crystal	space group	case	method	remark	result
ferroelectric LiO3Ta	R3c	point defect Ag(Li), in the growth that favours it most, with chemical potentials relative to the elements of 0 eV for Ag and -3.31 eV for Li	r2SCAN with HSE06 band edges	not checked against measurements	charge-state +4 formation energy (EF at the VB maximum) -4.81 eV; charge-state +3 formation energy (EF at the VB maximum) -3.82 eV; charge-state +2 formation energy (EF at the VB maximum) -2.66 eV; charge-state +1 formation energy (EF at the VB maximum) -0.90 eV; charge-state 0 formation energy (EF at the VB maximum) 0.96 eV; midgap formation energy 0.96 eV
wurtzite BeO	P63mc	Na on Be's site, in the growth that favours it most, with chemical potentials relative to the elements of -1.66 eV for Na and -4.85 eV for Be	r2SCAN with HSE06 band edges + a polaron self-interaction correction	not converged with the cell's size; not checked against measurements	charge-state 0 formation energy (EF at the VB maximum) 3.23 eV
InAl3P4	P-43m	K on In's site, an ordered alloy, in the growth that favours it most, with chemical potentials relative to the elements of -0.84 eV for K and -0.37 eV for In	r2SCAN with HSE06 band edges	not checked against measurements	charge-state +3 formation energy (EF at the VB maximum) 3.45 eV; charge-state +2 formation energy (EF at the VB maximum) 3.60 eV; charge-state +1 formation energy (EF at the VB maximum) 3.62 eV; charge-state 0 formation energy (EF at the VB maximum) 4.29 eV; charge-state -2 formation energy (EF at the VB maximum) 6.85 eV
HfO4Zr	P2_1	point defect Ta(Zr), an ordered alloy, in the growth that favours it most, with chemical potentials relative to the elements of -0.09 eV for Ta and -2.66 eV for Zr	r2SCAN with HSE06 band edges	not checked against measurements	charge-state -2 formation energy (EF at the VB maximum) 10.92 eV; charge-state -3 formation energy (EF at the VB maximum) 15.89 eV
Al3GaP4	P-43m	point defect K(Al), an ordered alloy, with the pure elements as reservoirs	HSE06	not checked against measurements	charge-state -2 formation energy (EF at the VB maximum) 7.60 eV
anatase O2Ti	I4_1/amd	point defect Gd(Ti), in the growth that favours it most, with chemical potentials relative to the elements of -8.31 eV for Gd and -7.8 eV for Ti	r2SCAN with HSE06 band edges	the guest's 4f shell is frozen; not checked against measurements	charge-state +2 formation energy (EF at the VB maximum) 1.91 eV; charge-state +1 formation energy (EF at the VB maximum) 2.58 eV; charge-state 0 formation energy (EF at the VB maximum) 3.55 eV
cubic perovskite O3SrTi	-	point defect Ir(Sr), in the growth that favours it most, with chemical potentials relative to the elements of 0 eV for Ir and -5.83 eV for Sr	r2SCAN with HSE06 band edges	an unsure finite-size correction; not checked against measurements	charge-state +5 formation energy (EF at the VB maximum) -3.90 eV
Al2AsSb	P-4m2	point defect Bi(As), an ordered alloy, in the growth that favours it most, with chemical potentials relative to the elements of 0 eV for Bi and -1.22 eV for As	r2SCAN+rVV10 with HSE06 band edges	the defect may not keep this charge in a larger cell; not checked against measurements	charge-state +2 formation energy (EF at the VB maximum) 0.95 eV; charge-state +1 formation energy (EF at the VB maximum) 0.37 eV